| compound | system | theory | remark | doping-induced shift of the lowest VBM-derived level [eV] | spectral weight carried by the lowest component of the split valence band maximum [%] | doping-induced shift of the second-lowest VBM-derived level [eV] | spectral weight (SW) of the second lowest of the levels split from the top of the valence band [%] |
|---|---|---|---|---|---|---|---|
| 2H-MoSe<sub>2</sub>:O (P63/mmc, 6.25% Se-site substitution, [O] = 2.0×10²¹ cm⁻³) | non-SOC calculation, bulk layered phase, ordered array of charge-neutral dopants, undoped lattice constants from r2SCAN+rVV10 | r2SCAN on r2SCAN+rVV10 geometries | not checked against measurements | -0.627 | 11 | 0.167 | 82 |